{"compound": "orthorhombic PbZrO3", "method": "r2SCAN meta-GGA", "ΔH_f [eV per atom]": -2.71}
{"compound": "orthorhombic CuAlSiSe4", "space_group": "#23", "method": "HSE06+D3", "ΔH_f [eV per atom]": -0.53}